Computed values

Compound & Symmetry & Case & Theory & Mean outward shift of the defect site's first shell of neighbours [Å] & Largest shift of a host atom [Å] \\
\hline
Au2 Np1 Si2 & I4/mmm, tetragonal & neutral antisite Si on the Au sublattice (Si$_\text{Au}$), supercell size: 25 atoms & PBEsol & 0.043 & 0.098 \\
Al1 Mo1 N1 Ti1 & P-3m1, trigonal & neutral antisite Al on the Ti sublattice (Al$_\text{Ti}$), supercell size: 32 atoms & r2SCAN & -0.033 & 0.034 \\
La2 Lu1 O6 Y1 & R3, rhombohedral & neutral missing O atom (v$_\text{O}$) (site 1 of 2), supercell size: 30 atoms & HSE06 & 0.077 & 0.146 \\
Al3BP2As2 & Pmm2 & neutral B vacancy, 72-atom cell & r2SCAN & 0.131 & 0.303 \\
ZnAs2 & I4122 & neutral As-on-Zn antisite, 24-atom cell & r2SCAN & 0.128 & 0.141 \\
Co3 Fe2 Mn1 Ni6 & P2/m, monoclinic & neutral antisite Fe on the Co sublattice (Fe$_\text{Co}$) (next to 2 Co, 2 Fe, 2 Mn and 6 Ni), supercell size: 24 atoms & PBEsol & 0.007 & 0.021 \\
As1 In5 P3 Sb1 & Cm, monoclinic & neutral missing In atom (v$_\text{In}$) (next to 2 As, 1 P and 1 Sb), supercell size: 30 atoms & HSE06 & -0.659 & 2.360 \\
S5 Se3 V1 W3 & Pm, monoclinic & neutral antisite W on the Se sublattice (W$_\text{Se}$) (site 3 of 3), supercell size: 24 atoms & r2SCAN+rVV10 & -0.072 & 0.237 \\
Fe1 Mn1 Ni4 Pt2 & Pmm2, orthorhombic & neutral missing Ni atom (v$_\text{Ni}$) (site 4 of 4), supercell size: 32 atoms & r2SCAN & -0.018 & 0.055 \\
Ge1 Si5 Sn6 & P3m1, trigonal & neutral missing Sn atom (v$_\text{Sn}$) (site 4 of 6), supercell size: 36 atoms & r2SCAN & -0.679 & 2.395 \\
Li3TaO4 & P2/c & neutral Li vacancy (site 6 of 6), 48-atom cell & r2SCAN & 0.072 & 0.106 \\
Ca1 Mg1 Rb2 Sb2 & P-4m2, tetragonal & neutral missing Ca atom (v$_\text{Ca}$), supercell size: 24 atoms & r2SCAN & -0.098 & 0.149 \\
Pd2AgCu5 & I4/mmm & neutral Ag vacancy, 32-atom cell & r2SCAN & -0.073 & 0.081 \\
Mg2 Sb3 Sr2 & P-1, triclinic & neutral missing Sb atom (v$_\text{Sb}$) (3-fold site), supercell size: 28 atoms & r2SCAN & -0.084 & 0.335 \\
Au1 Hf1 Zn4 & P6/mmm, hexagonal & neutral missing Au atom (v$_\text{Au}$), supercell size: 36 atoms & r2SCAN & -0.024 & 0.068 \\
Ga6 S1 Se5 & P3m1, trigonal & neutral missing Ga atom (v$_\text{Ga}$) (site 6 of 6), supercell size: 36 atoms & r2SCAN+D3(BJ) & -0.605 & 1.161 \\